Simulation summary

| crystal | space group | case | method | computed smallest direct gap [eV] | measured |
|---|---|---|---|---|---|
| cubic BaZrO3 | Pm-3m | +2% biaxial strain in the (110) plane, other dimensions held | GW (G0W0 from LDA) | 4.905 | unstrained BaZrO3 (cubic perovskite, Pm-3m): smallest direct gap = 5.3 eV (Gamma-Gamma) |